Calculated properties

| compound | space group | system | theory | remark | result | lab value |
|---|---|---|---|---|---|---|
| NiAl3O5 | Pmmm | - | r²SCAN+U | - | shear modulus 39 GPa; E 110 GPa | - |
| mercury titanium nitride Hg2Ti4N3 | R-3m | - | r²SCAN | - | ΔE_f -1.35 eV atom⁻¹ | - |
| intermetallic LiPt2Al | P4/mmm | - | r²SCAN | - | exothermicity of the N2 uptake reaction 1.68 eV per molecule; gravimetric N2 uptake in the first step 3.3 % | - |
| SrCd2Te2O7 | C2 | element: Cd | r²SCAN-L | - | change of ¹¹³Cd's mean shielding with volume 8.08 ppm per %; largest ¹¹³Cd chemical shielding span (Ω = σ_33 − σ_11) 452 ppm | - |
| indium monoselenide (InSe) | I4/mmm | - | r²SCAN | - | average volume per atom 25.0 Å³/atom | - |
| indium tin sulfide In2Sn2S5 | C2/m | - | r²SCAN+rVV10 | - | calculated smallest direct gap 0.87 eV | - |
| barium lanthanum molybdenum oxide Ba3LaMo3O12 | P-1 | - | r²SCAN+U | - | ΔE_f -2.78 eV atom⁻¹ | - |
| SnGeC | P-3 | - | r²SCAN | the magnetic order is undecided | magnetic moment 0.03 μB/atom | - |
| CuTiO5Se | P-1 | - | r²SCAN+rVV10 | the magnetic order is undecided | highest magnetic moment on any atom 0.67 Bohr magnetons; spontaneous magnetization 0.00 T; energy advantage of parallel spin alignment over the best alternative arrangement -0.5 meV per magnetic atom | - |
| Ba4ZnScOsMoO12 | Pmmn | - | r²SCAN+U+rVV10 | - | K_0 157 GPa | - |
| strontium molybdenum oxide SrMo2O4 | P42/mmc | - | r²SCAN | - | ΔE_f -2.18 eV atom⁻¹ | - |
| copper zinc oxide Cu2ZnO4 | Fd-3m | start: HSE06 | spin-polarised G0W0 from HSE06 | - | E(lowest unoccupied d) − E_CBM (G₀W₀/HSE06) 0.00 eV | - |
| titanium nickel silicide TiNiSi | P-62m | - | r²SCAN | the magnetic order is undecided | highest magnetic moment on any atom 0.07 Bohr magnetons; spontaneous magnetization 0.05 T; Fermi-level spin polarization magnitude 19 %; energy advantage of parallel spin alignment over the best alternative arrangement 1 meV per magnetic atom | - |
| Cd2NiO2(OH)2 | R-3m | - | HSE | - | calculated smallest direct gap 2.33 eV; density 6.22 g/cc; energy relative to the most stable decomposition products 84 meV atom⁻¹ | - |
| actinium manganese nitride AcMnN2 | Cmce | - | r²SCAN | - | first-stage gravimetric N2 release capacity 4.5 % | - |
| titanium tin tungsten oxide TiSnWO7 | P21/c | - | r²SCAN+rVV10 | - | average volume per atom 11.4 Å³/atom | - |
| iron cobalt tin germanide Fe7Co10SnGe2 | I4/mmm | double counting: fixed, bands: r2scan, kelvin: 600 | r²SCAN+DMFT at 600 K with a fixed double counting, paramagnetic | - | DMFT gap in the paramagnetic phase 0.0 eV; largest screened local moment along one axis from paramagnetic DMFT 2.54 Bohr magnetons; largest DMFT instantaneous on-site magnetic moment (z component) 2.75 Bohr magnetons | - |
| SrTiO5Te | P21/c | - | r²SCAN | - | density 4.49 g/cc; energy relative to the most stable decomposition products 118 meV atom⁻¹; cohesive energy E_c 5.33 eV atom⁻¹ | - |
| chalcopyrite ZnGeP2 | I-42d | light: 520, lifetime: 1, gap: HSE06, bands: semilocal | HSE06, with r²SCAN's spin-orbit correction | - | calculated cell absorber E_g 1.86 eV | band gap 2.2 eV |
| osmium disulfide (OsS2) | Pnnm | - | r²SCAN+rVV10 | - | magnetic moment 0.00 μB/atom | - |
| magnesium nickel manganese oxide Mg3Ni2Mn3O8 | C222 | - | r²SCAN+U | - | average volume per atom 9.9 Å³/atom | - |
| iron indium hafnium oxide FeInHf2O6 | Pc | - | r²SCAN+U | - | density 7.72 g/cc; energy relative to the most stable decomposition products 73 meV atom⁻¹ | - |
| yttrium scandium vanadium oxide YScVO4 | Pnma | - | r²SCAN+U | - | ΔE_f -3.38 eV atom⁻¹ | - |
| intermetallic ReTc3 | Pm-3n | (221) face | GGA-PBEsol | - | specific surface energy 3.20 J m-2 | - |
| HfNi2N | Cmcm | - | r²SCAN | the magnetic order is undecided | magnetic moment 0.24 μB/atom | - |
| lanthanum manganese phosphide LaMn2P4 | I4/mmm | - | r²SCAN | - | shear modulus 62 GPa; E 156 GPa | - |
| Tc3HfCu3CaO12 | P21/m | - | r²SCAN+U | - | K_0 223 GPa | - |
| magnesium manganese rhodium phosphide MgMn2Rh2P4 | P21/m | - | r²SCAN+rVV10 | - | magnetic moment 0.00 μB/atom | - |
| intermetallic ScNi | Pm-3m | - | r²SCAN | - | density 5.53 g/cc; energy relative to the most stable decomposition products -48 meV atom⁻¹; cohesive energy E_c 4.81 eV atom⁻¹; density of states at the Fermi level 0.65 per eV per atom | - |
| CaAs2O6 | R3 | - | r²SCAN | - | ΔE_f -1.80 eV atom⁻¹ | - |
| tantalum niobium antimonide TaNbSb2 | C2/m | - | r²SCAN+rVV10 | - | average volume per atom 21.6 Å³/atom | - |
| sodium cobalt aluminum oxide Na2CoAlO4 | P2/m | (20-1) face, spin-unpolarized | r²SCAN | - | specific surface energy 1.47 J m-2 | - |